DFT results

- 4H-silicon carbide [P6₃mc, No. 186], Mo_C defect, 4H polytype, hexagonal (h) C site, neutral, Mo relaxed off the site, like an interstitial beside a vacancy: DFT-PBEsol (remark: from a small supercell, whose images affect the defect strongly) on-site force constant of Mo (softest direction) 19.3 eV/Å², on-site force constant of Mo (intermediate direction) 30.8 eV/Å², on-site force constant of Mo (stiffest direction) 38.0 eV/Å²
- aluminum nitride, Mo_Al defect, charge +3: DFT (r2SCAN) on-site force constant of Mo (softest direction) 38.2 eV/Å², on-site force constant of Mo (intermediate direction) 46.7 eV/Å², on-site force constant of Mo (stiffest direction) 46.7 eV/Å²
- bixbyite indium sesquioxide [Ia3̄, No. 206], Mo_In defect, C2-symmetric In site, charge +3: DFT-PBEsol on-site force constant of Mo (softest direction) 30.8 eV/Å², on-site force constant of Mo (intermediate direction) 35.7 eV/Å², on-site force constant of Mo (stiffest direction) 43.0 eV/Å²
- α-aluminium oxide [R3̄c, No. 167], Mo_Al defect, neutral, 3 unpaired electrons: hybrid DFT (HSE06) on-site force constant of Mo (softest direction) 31.9 eV/Å², on-site force constant of Mo (intermediate direction) 36.3 eV/Å², on-site force constant of Mo (stiffest direction) 36.3 eV/Å²